Calculated properties

compound  symmetry  case  functional  remark  result
Ba2Bi2O2S3  C2/m, #12  biaxially strained by -1.5% in the (100) plane  DFT-PBEsol  -  theoretical smallest valence-to-conduction band gap at the same k-point 1.694 eV
BaMgCu2P2  P-3m1  -0.5% biaxial strain in the (11-20) plane  DFT-PBEsol  without LO-TO splitting  highest optical phonon frequency at Γ 286 cm⁻¹